First-principles data

compound	space group	theory	elastic tensor component C44 [GPa]	VRH Poisson's ratio	longitudinal acoustic velocity (polycrystalline average) [km s⁻¹]	polycrystalline shear wave velocity [km s⁻¹]	Θ_D (elastic) [K]
Ge2PbSi7	#160	PET-OMat-S (machine-learned potential)	37.09	0.244	5.553	3.232	376.3
F5K4Tl	#79	PET-MAD-S 1.6 (machine-learned potential)	13.04	0.281	3.842	2.121	261.6